Task: estimate the rev-vdW-DF2 result for a single tungsten adatom on the germanium (100)-(2×1) surface with one hydrogen atom bonded to every dimer atom (surface reaction allowed) (remark: the same calculation in r2SCAN+rVV10 missed its lab check; it reacts with the surface, and a lower structure may well be missing).
Answer: adatom binding energy E_b, free-atom reference (positive = bound) 5.25 eV

Q: What does rev-vdW-DF2 give for the reaction Ti(CH3)2Cp2* → Ti(CH2)(CH3)Cp2* + H* on Si-terminated C49-TiSi2(021) (axes a < c < b) (remark: this method puts whole depositions too far uphill)?
A: The reaction energy E_rxn, non-interacting separate adsorbates is -0.45 eV.

Task: estimate the HSE06+rVV10 on r2SCAN+rVV10 geometries result for a single V adatom on suspended graphene with a tetravacancy made by removing one C atom and its three neighbours, each of its 6 edge atoms terminated by one H (remark: not checked against measurements; may not be converged; leaving the opening costs more).
Answer: out-of-plane migration barrier through the layer from the landing site 0.37 eV

Q: What does r2SCAN-D4//PBE0-D3(BJ) give for the gas-phase reaction BHEt2 → BEt2 + H (remark: not checked against measurements)?
A: The reaction enthalpy for bond cleavage at 298 K is 411.9 kJ mol⁻¹.

Q: What does r2SCAN + transition-state theory with r2SCAN vibrations give for Al3 Ni1 (Pnma) (off-stoichiometric, +0.2 at.% Ni) (remark: this method missed its lab check on diffusion in compounds; leaves out a mechanism that could be faster; a lower path may exist)?
A: The diffusion activation energy Q of Al along [010] for net transport, not tracer diffusion, at 300 °C is 1.81 eV, the log10 of the mass-transport (non-tracer) diffusion coefficient of Al along the b axis in cm²/s at 100 °C is -26.5, the log10 of the mass-transport (non-tracer) diffusion coefficient of Al along the b axis in cm²/s at 300 °C is -18.0, the log10 of the mass-transport (non-tracer) diffusion coefficient of Al along the b axis in cm²/s at 400 °C is -15.7, the frequency factor D_0 of the aluminum net-transport diffusivity (not the tracer value), b-axis direction is 0.007 cm²/s and the activation volume ΔV* of the net-transport diffusion coefficient of Al along b (not the tracer coefficient) is 1.05 atomic volumes.

Task: estimate the detailed balance with unit sticking on r2SCAN+rVV10//rev-vdW-DF2 result for CH3Cl adsorbed on Si-terminated tetragonal WSi2(112) (remark: the same calculation in rev-vdW-DF2 missed its lab check on binding energies).
Answer: log₁₀ of the desorption rate coefficient in s⁻¹ at 200 °C 10.5, log₁₀ of the desorption rate coefficient in s⁻¹ at 300 °C 11.1 and log₁₀ of the desorption rate coefficient in s⁻¹ at 400 °C 11.4

Task: estimate the r2SCAN ΔSCF on r2SCAN+rVV10 geometries result for a surface Ti atom (bonded to 5 N, and to N of the adsorbate; 0.1 Å below the adsorbate-free surface's top heavy atom) beside intact adsorbed N2 on clean TiN(100) (coverage = 0.86/nm2) (remark: its lab check passed, but had no case like this).
Answer: XPS chemical shift of Ti 2p3/2 from the substrate component -0.06 eV, initial-state term of ΔE_B(Ti 2p3/2) relative to the substrate line -0.02 eV and final-state relaxation term in BE(Ti 2p3/2) − BE(substrate Ti 2p3/2) -0.04 eV

Task: estimate the transition-state theory on r2SCAN+rVV10 with PBEsol's prefactor result for a single molybdenum adatom on Ru(0001) whose surface layer is a quarter Pb (remark: not checked against measurements; the adatom is metastable, as it's lower once it enters or rearranges the surface; the program warned about an electronic state; the slab's magnetism may be an artefact; the added element's arrangement is assumed).
Answer: per-path rate constant for hopping in the lowest-barrier direction at 25 °C 2.9e-15 s⁻¹, per-path rate constant for hopping in the lowest-barrier direction at 100 °C 8.2e-10 s⁻¹, per-path rate constant for hopping in the lowest-barrier direction at 250 °C 0.0013 s⁻¹ and per-path rate constant for hopping in the lowest-barrier direction at 400 °C 3.8 s⁻¹

Q: What does HSE06 on r2SCAN geometries give for an O atom (bonded to 1 In and 3 Zn; to 1 Ga and 3 Zn without the defect; 3.41 Å from the defect) at interstitial H (charge -1; as a hydroxyl; nearest metals Ga at 2.2 Å, Zn at 2.3 Å, Ga at 2.7 Å, Ga at 2.7 Å and In at 3.0 Å) in amorphous-phase InGaZnO4 (remark: such values missed their lab check; a learned potential made the glass; metals trap two of the electrons, and in HSE06 such forms are almost never as stable as charge +1)?
A: The ¹⁷O quadrupolar coupling constant C_Q is -2.82 MHz.

Q: What does r2SCAN with spin–orbit coupling give for In1 Ir1 Li2 (F-43m) (remark: not checked against measurements)?
A: The squared free-carrier (Drude) plasma energy is 33.5 eV².

Task: estimate the rev-vdW-DF2//r2SCAN+rVV10 result for the reaction PH2* → PH* + H* (decomposition of an adsorbed fragment; the group's H moves to a surface Ge atom that is three or more bonds from its site, and its P atom bonds to a surface Sn atom that is bonded to its site) at the two atoms of one dimer (Ge-PH2 and Sn-H) on clean Ge(001)-(2×1) apart from the reaction site (surface cell area 2.56 nm²) (remark: r2SCAN+rVV10 missed its lab check on barriers).
Answer: reaction barrier 2.15 eV and ΔE‡_rev 2.06 eV

Task: estimate the HSE06 on r2SCAN+rVV10 geometries result for the (100) 180° domain wall in orthorhombic Pca21 HfO2 (tetragonal pattern retained, polar layers in registry, -1% biaxial strain perpendicular to the polar axis) (remark: not checked against measurements).
Answer: theoretical band-gap energy (of a single domain, on the supercell's k-mesh) 6.12 eV, theoretical band-gap energy (with the walls, on the supercell's k-mesh) 5.96 eV, valence-band edge shift with respect to the single domain 0.08 eV and conduction band edge energy referenced to the single-domain conduction band edge -0.08 eV

Q: What does HISS give for the Ca_Al defect in alpha-aluminum(III) oxide (R-3c) (spin-polarized, total moment 3 μB at charge state +2 and 2 μB at charge state +1) (remark: the spin is unsure; from an extrapolated curve; such barriers missed their lab check, and real ones can be far lower)?
A: The Marcus hole-capture barrier, q = +1 is 0.15 eV.

Q: What does r2SCAN+rVV10 give for a free-standing (001) film of 3 cation layers cut from rutile (P42/mnm) TiO2 (bare, held to its symmetry) (remark: not checked against measurements; keeps its phase only while its symmetry is held; the k-mesh can miss a band edge)?
A: The two-surface average ionization energy (IE) is 5.68 eV, the electron affinity averaged over both surfaces is 3.90 eV and the theoretical band-gap energy (counting any surface states) is 1.78 eV.

Task: estimate the DFT (PBEsol) result for the Se_As defect in GaAs (gallium monoarsenide) (charge state +1).
Answer: nearest-neighbor Se–Ga distance (4 Ga atoms) 2.56 Å and longitudinal force constant Φ_L(Se–Ga) for the 4 Ga atoms nearest to Se 3.0 eV/Å²

Q: What does ωB97M-V//ωB97X-D3(BJ) give for the gas-phase abstraction Ru(dmbd)(CO)3 + H → Ru(CH3C(CH2)C(CH2)CH2)(CO)3 + H2 (dmbd: 2,3-dimethylbutadiene)?
A: The κ_Eck at 100 °C for the highest-lying TS is 4.4, the κ_Eck at 200 °C for the highest-lying TS is 2.4, the κ_Eck at 300 °C for the highest-lying TS is 1.8 and the κ_Eck at 400 °C for the highest-lying TS is 1.5.

Task: estimate the PBEsol (partly with r2SCAN force constants) + T-matrix and Boltzmann transport result for the Sb_P defect in zinc blende aluminum monophosphide (F-43m) (neutral charge state) (remark: the same calculation in r2SCAN missed its lab check).
Answer: defect concentration giving Δκ_L/κ_L,0 = −10% at room temperature 2.4e+18 cm⁻³ and defect concentration giving Δκ_L/κ_L,0 = −50% at room temperature 7.8e+19 cm⁻³

Task: estimate the ωB97M-V//ωB97X-D3(BJ) result for the reaction RhHCl2(g) + e⁻ → RhCl2⁺(g) + H⁻(g) + e⁻ (remark: not checked against measurements; a ground state's spin is unsure).
Answer: 0 K thermochemical limit for the reaction 11.82 eV

Task: estimate the ωB97M-V//r2SCAN+rVV10 result for the ligand transfer F* + SiCl4 → Cl* + SiFCl3, which hands Cl to a top Ga atom (originally bonded to 3 F and 2 O) on fluorinated β-phase Ga2O3(010) with 11.6 F per square nanometre (surface unit cell of 1.37 nm²) (remark: r2SCAN+rVV10 missed its lab check on barriers; the surface is metastable, as it has a lower form).
Answer: energy barrier from the adsorbed state 0.39 eV, E_TS relative to the separated reactants -0.33 eV and reverse activation energy from the adsorbed products 0.53 eV

Task: estimate the r2SCAN on r2SCAN+rVV10 geometries result for a surface W atom (bonded to 10 W, and to B and 2 Cl of the adsorbate; 0.2 Å above the adsorbate-free surface's top heavy atom) beside reacted BCl3 (split into BCl (on W) and 2 × Cl (on W)) on clean W(110) surface (coverage = 0.88/nm2) (remark: other products may be lower).
Answer: net Bader charge of the tungsten atom in the ground state 0.43 e and W Bader charge (core-hole state, incl. hole charge) -0.12 e

Q: What does PBEsol ΔSCF on r2SCAN geometries give for Ge_C–H_i in C (carbon) (Fd-3m) (charge +1, atom: Ge with 4 C at 1.77 to 1.79 Å, part of the defect) (remark: such values missed their lab check)?
A: The Ge 2p binding energy minus that of germanium substituting for carbon in charge state 0 is 0.92 eV.

Q: What does r2SCAN+rVV10 give for HfO2:Ti (6.25 cat%) in the monoclinic P21/c phase (in-plane lattice fixed to the polar phase's (001) plane at +3% biaxial strain, most stable orientation of this phase, one Hf30Ti2O64 special quasirandom structure)?
A: The cell angle beta is 99.5 degrees, the V per cation is 34.53 Å³ and the mean biaxial stress (tension positive) is 4.0 GPa.

Task: estimate the r2SCAN-D4//ωB97X-D3(BJ) result for the vapor-phase conversion of MoF6 to Mo(N(CH3)2)F5 by ligand exchange with SiH3N(CH3)2 (byproduct SiH3F) (remark: not checked against measurements).
Answer: heat of reaction ΔH at 298 K -87.4 kJ mol⁻¹

Task: estimate the r2SCAN+rVV10//rev-vdW-DF2 result for CCH2CHC adsorbed on Ir(211) (remark: the same calculation in rev-vdW-DF2 missed its lab check).
Answer: formation energy referenced to gas-phase CH4 and H2 3.51 eV